DFT results

trigonal Ti₃Ta₄NbC₄ in P3m1, tungsten incorporated on the niobium sublattice, 1 in 4 by r2SCAN+SOC → DOS near E_F (about ±0.4 eV) 0.561 states/eV per atom
CoPtF6 in R-3, (10-10) surface, 4.3 Å film by r2SCAN → surface energy σ 0.7 J/m²